{"compound": "CsAgBr2", "space_group": "Cmcm", "system": "ion: Ag, by: vacancy, directions: 1", "method": "a learned potential (on structures that it relaxed and DFT didn't)", "migration barrier for Ag by vacancies along the easiest path, by a learned potential [eV]": 0.41}